{"compound": "t-zirconia", "system": "+1.5% shear strain between [001] and [110]", "method": "WC", "remark": "doubtful", "hole conductivity effective mass (directional harmonic mean) [m_e]": 1.583}
{"compound": "Pb3SeO6", "space_group": "R-3", "system": "on the lattice of Ba3SeO6", "method": "DFT-PBEsol", "hole conductivity effective mass (directional harmonic mean) [m_e]": 0.929}
{"compound": "In2HfBr2I4", "space_group": "C2/m", "system": "-1.5% biaxial strain in the (100) plane", "method": "DFT-r2SCAN", "hole conductivity effective mass (directional harmonic mean) [m_e]": 0.689, "total energy per atom referenced to zero strain [meV/atom]": 1.542, "mean biaxial stress (tension positive) [GPa]": -0.419}
{"compound": "lanthanum scandium indium oxide La4Sc3InO12", "space_group": "P-1", "method": "DFT-PBEsol", "remark": "doubtful", "hole conductivity effective mass (directional harmonic mean) [m_e]": 1.329}